Simulation summary

Zn₆Ga₂AlBN₈ [P1] | DFT-LDA (remark: doubtful: it includes the strain energy of another functional's geometry) | ΔH_mix relative to Zn₃GaAlN₄ (Cc) and Zn₃GaBN₄ (Cc) -1.408 meV per atom